Simulation summary

## trigonal CdMgSe2 (P3m1, no. 156), (11-20) biaxial strain, ε = +1.5%
DFT (PBE) results
strain perpendicular to the (11-20) plane: -1.453 %

## trigonal Hg2Cd4SeS5 (P3m1, no. 156), (11-20) biaxial strain, ε = +3%
DFT (PBEsol) results
strain perpendicular to the (11-20) plane: -2.951 %